Calculated properties

We ran HSE06 on r2SCAN geometries on an O atom (bonded to 1 In, 1 Ga and 2 Zn; 3.95 Å from the defect) at interstitial H (charge +1; as a hydroxyl; nearest metals Zn at 2.5 Å, In at 2.6 Å, Zn at 2.6 Å, In at 2.8 Å and In at 3.0 Å) in InGaZnO4 (amorphous, low density, 4.75 g/cm³) (remark: such values missed their lab check; a learned potential made the glass) and found that its ¹⁷O quadrupolar coupling constant C_Q is 2.77 MHz.

We ran transition-state theory on optB88-vdW//r2SCAN+rVV10 on the reaction RuCp2 → C10H9Ru* + H* (by C-H scission; RuCp2 = bis(cyclopentadienyl)ruthenium) at a full inhibitor layer of butylphosphonic acid (bound by BuPO3H2 → PC4H10O3* + ½ H2; 5.7 per nm²) on clean (0001) surface of ruthenium (lateral cell area 1.57 nm², under 10 Pa of gas) (remark: not checked against measurements; a structure isn't fully relaxed; an inhibitor lifts off the surface, over an unknown barrier; from a constrained structure, not a true saddle; includes a rearrangement of the surface; the final products' energy is unknown; the inhibitors move aside, over an unknown barrier; the reference layer relaxed to a lower form; with estimated vibrations) and found that its log10 of the site-normalized net reaction rate in s⁻¹ at 150 °C, with competing channels neglected is -51.5, its log10 of the site-normalized net reaction rate in s⁻¹ at 250 °C, with competing channels neglected is -41.7 and its log10 of the site-normalized net reaction rate in s⁻¹ at 350 °C, with competing channels neglected is -35.1.

When Pt(CH2CHCH)* dissociation into Pt* and CH2CHCH* on Si-terminated PtSi(011) (b < a < c setting) is calculated with RPBE//rev-vdW-DF2, the activation energy from the adsorbed reactant is 0.16 eV.

When a neutral C atom interacting with a neutral P atom in vacuum (spin treatment: unrestricted, state: lowest found) is calculated with scalar-relativistic r2SCAN, the expectation value of S² at a separation of 0.07 Å is 3.75, the expectation value of S² at a separation of 0.1 Å is 3.75, the expectation value of S² at a separation of 0.125 Å is 0.75, the expectation value of S² at a separation of 0.15 Å is 0.75, the expectation value of S² at a separation of 0.2 Å is 0.75 and the expectation value of S² at a separation of 0.25 Å is 0.75.

When an O atom (bonded to C and Si, and to Si of the surface) of intact adsorbed SiMe3(OMe) on bare NiSi(010), in the setting Pnma, whose b is the shortest axis (coverage 0.89 per nm²) is calculated with RPBE ΔSCF on r2SCAN+rVV10 geometries (remark: not checked against measurements; the thin slab distorts; the surface is metastable, as it has a lower form), the core-level O 1s binding-energy shift (relative to O bonded to C and Si in gaseous SiMe3(OMe), after adding the adsorbate-free surface's work function) is 0.80 eV.

We ran PBEsol ΔSCF on r2SCAN+rVV10 geometries on a C atom (in C2H5Al; bonded to 3 H and C) of the adsorbed product of the step O-H* + O-AlEt2* → (O)2AlEt* + C2H6 (earlier: AlEt3 monomer binds at O-H and loses Et as C2H6) on amorphous SiO2 surface at a coverage of 4.1 OH per nm² (coverage 0.69 × 10¹⁴ cm⁻²) (remark: its lab check passed, but had no case like this; one small patch, and a learned potential made the glass; the surface is metastable, as it has a lower form; the product may have lower forms) and found that its EB(C 1s) (adsorbate-free surface E_vac = 0, calibrated to one experimental line) is 290.54 eV.

When a surface Ga atom (bonded to 3 N, and to N of the adsorbate; level with the adsorbate-free surface's top heavy atom; Ga-N 1.92 to 1.95 Å, Ga-adsorbate N 2.02 Å; one of 2 alike) beside the adsorbed product of the step Hf(NMe2)4 → Hf(NMe2)3* + NMe2* on pristine GaN (10-10) facet (coverage 1.01 × 10¹⁴ cm⁻²) is calculated with r2SCAN on r2SCAN+rVV10 geometries (remark: the product may have lower forms), the atoms-in-molecules (AIM) charge on Ga in the ground state is 1.60 e, the Bader atomic charge q(Ga) in the core-hole final state, hole charge counted is 1.90 e and the range of initial-state Ga 2p3/2 core-level shifts among like atoms (max − min) is 0.28 eV.

We ran r2SCAN-D4//ωB97X-D3(BJ) on the gas-phase electron-impact dissociative ionization PtCl2(CO)2 + e⁻ → CO⁺ + PtCl2(CO) + 2e⁻ (remark: not checked against measurements) and found that its 0 K thermochemical limit for the reaction is 15.83 eV.

We ran RPBE on Cl substituting for Si at the coincidence interface of tetragonal MoSi2(110) with Si-terminated 3C-SiC(111) (one solute per 0.71 nm² of interface, lattice-matched at 4:9 surface cells with a 0.1° twist, mismatch strain of -2% and -2.3% taken up by SiC) (remark: the same calculation in r2SCAN missed its lab check; an idealized interface, with no sites tried inside the SiC; includes a transfer of charge that parted faces wouldn't have) and found that its ΔW_sep per solute atom (Rice-Wang), solute on the SiC fracture surface, negative for embrittlement is -2.86 eV.

When the reaction Mo(Cp)* + H* → Mo* + CpH* on Si-terminated Mo3Si(110) is calculated with optB88-vdW//rev-vdW-DF2 (remark: this method puts whole depositions too far uphill), the reaction energy with each species adsorbed separately is 1.72 eV.

We ran r2SCAN ΔSCF on Si on Al's site in alpha-Al2O3 [R-3c] (charge +1, atom: Al with 6 O at 1.83 to 2.00 Å, 2.6 Å from the defect) (remark: such values missed their lab check, which had only other elements) and found that its Al 2p core-level shift relative to the perfect crystal is 0.52 eV, its initial-state component of the aluminum 2p XPS chemical shift, referenced to the defect-free host is 0.51 eV and its ΔEB(Al 2p) due to final-state effects (vs. the pristine host) is 0.01 eV.

When adsorbed Rh cluster of size n = 3 on an isolated MoS2 monolayer with a 1/16 fraction of S vacancies in its top S plane (lowest-energy geometry found, no chemical reaction with the support) is calculated with PBEsol (remark: the same calculation in r2SCAN+rVV10 missed its lab check; each separated part has a vacancy of its own), the energy per atom to break the cluster up completely into isolated adatoms on the surface is -0.21 eV and the binding energy of one atom to the rest of the adsorbed cluster, relative to an isolated adatom (positive if bound) is 0.13 eV.

When the etch step (*N)2(*NH)Si(OCH3) + HF(g) → (*N)2(*NH)SiF + CH3OH(g) (HF replacing OCH3) on β-Si3N4(0001) surface with 6.0 NH2 groups and 6.0 NH groups per nm² (1.50 nm² slab model) is calculated with HSE06-D3(BJ)//r2SCAN+rVV10, the calculated E_gap (thin slab, incl. surface states, before reaction) is 4.23 eV, the highest occupied level of the slab relative to the vacuum level before reaction is -4.88 eV, the vacuum-referenced lowest unoccupied eigenvalue of the slab prior to the step is -0.65 eV, the calculated band gap of the thin slab at the transition state, including surface states is 4.08 eV, the calculated HOMO–LUMO gap of the thin slab after the step (including surface states, any gaseous product removed) is 4.30 eV and the highest occupied eigenvalue of the reacted slab, referenced to the vacuum level, with no gas-phase products present is -5.04 eV.

When zirconium at the germanium position (ZrGe) in cristobalite-like germanium diselenide [#122] is calculated with DD-RSH-CAM (remark: less sure for a partly filled d or f shell), the (0/2-) level relative to the valence band maximum is 2.07 eV and the (0/2-) level's depth below the conduction band minimum is 0.80 eV.

We ran PBEsol + transition-state theory with r2SCAN vibrations on rhodium aluminide [#221] (0.2 at% Al above stoichiometry) (remark: the same calculation in r2SCAN missed its lab check on diffusion in compounds; a lower path may exist) and found that its -d ln D/d(1/kBT) at 300 °C, D being the net-transport (not tracer) diffusivity of Rh is 3.52 eV, its log10 of the mass-transport (non-tracer) diffusion coefficient of Rh in cm²/s at 100 °C is -49.8, its log10 of the mass-transport (non-tracer) diffusion coefficient of Rh in cm²/s at 300 °C is -33.2 and its log10 of the mass-transport (non-tracer) diffusion coefficient of Rh in cm²/s at 400 °C is -28.6.

We ran HSE06-D3(BJ)//r2SCAN+rVV10 on the reaction 2 Bi (top layer) → Bi2(g) + a dimer vacancy (desorption of a group V dimer) at the two atoms of one dimer (bare Bi and bare Bi) on clean silicon (001) 2×1 surface under an equibiaxial in-plane strain of −3.0% (lateral cell area of 2.22 nm²) (remark: not checked against measurements) and found that its reaction energy including product desorption is 5.55 eV.

When thermal ALD of Mo on Mo(110) from Mo(CH2CHCH2)Cp(CO)2, then HCOOH (doses: 10 Pa for 2 s then 100 Pa for 10 s, with 5 s purges) is calculated with a mean-field microkinetic model on RPBE//rev-vdW-DF2 (worse than guessing on published processes) (remark: this model missed its lab check; the precursor already loosens a ligand as it lands; the model has no sink for the precursor's carbon, so any that stays limits growth; saturation is unsure, as dense layers rebuild the surface), the minimum temperature of the ALD window, scanned from 50 to 400 °C is 400 °C.

When a SrTiO3-based perovskite alloy with 1 Ta on the Ti sublattice and 1 N on the O sublattice per 8 formula units (most stable configuration found, fully relaxed, P1 symmetry, pseudocubic a ≤ b ≤ c) is calculated with PBEsol (remark: not checked against measurements; omits the quantum motion that keeps real SrTiO3 non-polar; includes local shifts around the defects), the average polar displacement of Ti along a is 0.037 Å, the average polar shift of Ti in the b direction is 0.046 Å and the mean polar off-centring of titanium along the c axis is 0.070 Å.

We ran HSE06 on Pca2₁ Hf0.5Zr0.5O2 with Lu on 12.5% and Ta on 12.5% of the cation sites (cell and ions relaxed to zero stress, single Hf12Zr12Lu4Ta4O64 SQS cell, single-domain state, 1 along the long axis, 3 along P measured from the fluorite phase) (remark: not checked against measurements) and found that its piezoelectric coefficient e33 is -1.42 C/m2, its piezoelectric coefficient e31 is -2.30 C/m2, its piezoelectric coefficient e32 is -1.63 C/m2, its piezoelectric coefficient e15 is -0.38 C/m2 and its piezoelectric coefficient e24 is 0.59 C/m2.

When the antipolar Pbca phase of HfO2 with 12.5% Sn substitution on the cation sublattice (fully relaxed, single Hf28Sn4O64 SQS) is calculated with HSE06 on r2SCAN+rVV10 geometries (remark: not checked against measurements), the calculated band-gap energy (counting any defect levels) is 5.62 eV.

We ran PBE0-D3(BJ)//ωB97X-D3(BJ) on the gas-phase ion-pair dissociation e⁻ + CHFCl2 → CFCl2⁺ + H⁻ + e⁻ (remark: not checked against measurements) and found that its 0 K thermochemical limit for the reaction is 11.57 eV.

When O3 on fluorinated anatase TiO2(101) (5.2 terminal and 5.2 bridging F per nm²) (adsorbed as the whole molecule, 0.86 per square nanometre) is calculated with r2SCAN+rVV10 (remark: not checked against measurements), the adsorption energy, negative when adsorption is favourable is -0.24 eV.

We ran LAK on r2SCAN geometries on an O atom (bonded to 3 Zn; 2.76 Å from the defect) at an O vacancy holding two H (charge +2; as one H on metal and a hydroxyl; the missing O was bonded to 1 In, 1 Ga and 1 Zn; nearest metals Ga at 2.1 Å, Zn at 2.5 Å, In at 2.7 Å, Zn at 3.3 Å and Ga at 3.5 Å) in amorphous multicomponent oxide with In, Ga and Zn cations in a mole ratio of 1:3:6 (remark: such values missed their lab check; a learned potential made the glass) and found that its ¹⁷O quadrupolar coupling constant C_Q is 4.20 MHz.

When Si–H bond scission by F⁻(aq) in the silicon model cluster SiH2(SiH3)–H (3 additional explicit water molecules, 1 M etchant, associative mechanism) is calculated with r2SCAN-D4/SMD//B3LYP-D4 (remark: this method missed its lab check), the Gibbs free energy of association of the separated reactants into the reactant complex at 25 °C is 28.4 kJ mol⁻¹, the G(TS1) − G(separated reactants) for Si–F formation at 25 °C is 60.3 kJ mol⁻¹, the G(adduct intermediate) − G(separated reactants) at 25 °C is 56.9 kJ mol⁻¹, the ΔG‡ of TS2 (Si–H scission with H transfer, 25 °C) measured from the separated reactants is 96.3 kJ mol⁻¹ and the ΔG of the product complex vs. separated reactants (25 °C) is -13.0 kJ mol⁻¹.